Simulation summary

r2SCAN+rVV10 run on tetragonal Y5Bi4P in I4/m, no. 87 finished: reflectance at 450 nm = 39 %, reflectance at 550 nm = 40 %, reflectance at 633 nm = 39 %, reflectance at 650 nm = 39 %
r²SCAN run on hexagonal GaTi4N3 in P6_3/mmc, no. 194 finished: reflectance at 450 nm = 51 %, reflectance at 550 nm = 66 %, reflectance at 633 nm = 67 %, reflectance at 650 nm = 66 %
r²SCAN run on rhombohedral Au2GeTe in R-3m, no. 166 finished: reflectance at 450 nm = 68 %, reflectance at 550 nm = 72 %, reflectance at 633 nm = 77 %, reflectance at 650 nm = 78 %
r²SCAN run on Y2VRu3 in Cmmm finished: reflectance at 450 nm = 55 %, reflectance at 550 nm = 60 %, reflectance at 633 nm = 63 %, reflectance at 650 nm = 64 %
r²SCAN run on tetragonal Au3GeSb2 in I4/mmm, no. 139 finished: reflectance at 450 nm = 81 %, reflectance at 550 nm = 80 %, reflectance at 633 nm = 82 %, reflectance at 650 nm = 82 %
r2SCAN+rVV10 run on monoclinic Au5Bi2Sb2 in C2/m, no. 12 finished: reflectance at 450 nm = 66 %, reflectance at 550 nm = 71 %, reflectance at 633 nm = 73 %, reflectance at 650 nm = 73 %
r²SCAN run on tetragonal HfPd6Sn in P4/mmm, no. 123 finished: reflectance at 450 nm = 64 %, reflectance at 550 nm = 59 %, reflectance at 633 nm = 57 %, reflectance at 650 nm = 57 %
r²SCAN run on Mg3Pd2PtZn3 in P-62m finished: reflectance at 450 nm = 46 %, reflectance at 550 nm = 63 %, reflectance at 633 nm = 67 %, reflectance at 650 nm = 68 %
r²SCAN run on monoclinic IrPdSb4 in P2_1/c, no. 14 finished: reflectance at 450 nm = 54 %, reflectance at 550 nm = 57 %, reflectance at 633 nm = 56 %, reflectance at 650 nm = 55 %
r²SCAN run on YTiZn2 in P4/mmm finished: reflectance at 450 nm = 43 %, reflectance at 550 nm = 50 %, reflectance at 633 nm = 52 %, reflectance at 650 nm = 51 %
r²SCAN run on orthorhombic Ni5Ge in Cmmm, no. 65 finished: reflectance at 450 nm = 62 %, reflectance at 550 nm = 65 %, reflectance at 633 nm = 66 %, reflectance at 650 nm = 66 %
r²SCAN run on TiFeNi2 in P4/mmm finished: reflectance at 450 nm = 60 %, reflectance at 550 nm = 65 %, reflectance at 633 nm = 63 %, reflectance at 650 nm = 63 %
r²SCAN run on tetragonal TaNb2Ge in I-4, no. 82 finished: reflectance at 450 nm = 52 %, reflectance at 550 nm = 54 %, reflectance at 633 nm = 56 %, reflectance at 650 nm = 57 %
r²SCAN run on tetragonal Pd6CuBi in P4/mmm, no. 123 finished: reflectance at 450 nm = 61 %, reflectance at 550 nm = 64 %, reflectance at 633 nm = 65 %, reflectance at 650 nm = 65 %
r²SCAN run on tetragonal Hf2FeAg in P4/mmm, no. 123 finished: reflectance at 450 nm = 48 %, reflectance at 550 nm = 46 %, reflectance at 633 nm = 48 %, reflectance at 650 nm = 48 %
r²SCAN run on tetragonal Mg4RhGa in I4/mcm, no. 140 finished: reflectance at 450 nm = 55 %, reflectance at 550 nm = 69 %, reflectance at 633 nm = 71 %, reflectance at 650 nm = 70 %
r²SCAN run on cubic FeCoNiGa in F-43m, no. 216 finished: reflectance at 450 nm = 59 %, reflectance at 550 nm = 44 %, reflectance at 633 nm = 53 %, reflectance at 650 nm = 56 %
r²SCAN run on Sr2Pt5Ge4 in Fmmm finished: reflectance at 450 nm = 43 %, reflectance at 550 nm = 48 %, reflectance at 633 nm = 53 %, reflectance at 650 nm = 53 %
r²SCAN run on monoclinic LaHfTaN3 in P2_1/m, no. 11 finished: reflectance at 450 nm = 34 %, reflectance at 550 nm = 35 %, reflectance at 633 nm = 36 %, reflectance at 650 nm = 37 %
r²SCAN run on monoclinic Y2Pd4Au3 in C2/m, no. 12 finished: reflectance at 450 nm = 47 %, reflectance at 550 nm = 47 %, reflectance at 633 nm = 49 %, reflectance at 650 nm = 49 %
r²SCAN run on tetragonal HfCo2P2 in I4/mmm, no. 139 finished: reflectance at 450 nm = 47 %, reflectance at 550 nm = 47 %, reflectance at 633 nm = 53 %, reflectance at 650 nm = 54 %
r²SCAN run on monoclinic Y5ScSe6 in C2/m, no. 12 finished: reflectance at 450 nm = 17 %, reflectance at 550 nm = 56 %, reflectance at 633 nm = 72 %, reflectance at 650 nm = 75 %
r²SCAN run on tetragonal Mg3Au4Zn in P4/mmm, no. 123 finished: reflectance at 450 nm = 85 %, reflectance at 550 nm = 85 %, reflectance at 633 nm = 86 %, reflectance at 650 nm = 85 %
r²SCAN run on tetragonal LaPd2PtSi in I4mm, no. 107 finished: reflectance at 450 nm = 47 %, reflectance at 550 nm = 51 %, reflectance at 633 nm = 51 %, reflectance at 650 nm = 50 %
r²SCAN run on orthorhombic Sc2Ni2Sn in Immm, no. 71 finished: reflectance at 450 nm = 50 %, reflectance at 550 nm = 52 %, reflectance at 633 nm = 52 %, reflectance at 650 nm = 52 %
r²SCAN run on trigonal Ti2Ru4Ga3 in P-3m1, no. 164 finished: reflectance at 450 nm = 55 %, reflectance at 550 nm = 59 %, reflectance at 633 nm = 58 %, reflectance at 650 nm = 57 %
r²SCAN run on tetragonal TiCu4ZnAl2 in I4_1/amd, no. 141 finished: reflectance at 450 nm = 56 %, reflectance at 550 nm = 54 %, reflectance at 633 nm = 56 %, reflectance at 650 nm = 56 %
r²SCAN run on Ca2PtZn2 in C2/m finished: reflectance at 450 nm = 54 %, reflectance at 550 nm = 55 %, reflectance at 633 nm = 54 %, reflectance at 650 nm = 57 %
r²SCAN run on rhombohedral Mg2Ni3Sb in R-3m, no. 166 finished: reflectance at 450 nm = 49 %, reflectance at 550 nm = 50 %, reflectance at 633 nm = 59 %, reflectance at 650 nm = 60 %
r²SCAN run on tetragonal Pd5PbSb in P4/mmm, no. 123 finished: reflectance at 450 nm = 53 %, reflectance at 550 nm = 63 %, reflectance at 633 nm = 68 %, reflectance at 650 nm = 68 %
r²SCAN run on cubic Co3NiN in Pm-3m, no. 221 finished: reflectance at 450 nm = 49 %, reflectance at 550 nm = 50 %, reflectance at 633 nm = 54 %, reflectance at 650 nm = 54 %
r²SCAN run on rhombohedral LaAuAl4Ge2 in R-3m, no. 166 finished: reflectance at 450 nm = 48 %, reflectance at 550 nm = 51 %, reflectance at 633 nm = 48 %, reflectance at 650 nm = 47 %